We ran PET-MAD-S 1.6 (machine-learned potential) on monoclinic In₃Na₂Br₄Cl (space group C2/m) and found that its bulk modulus K is 17 GPa.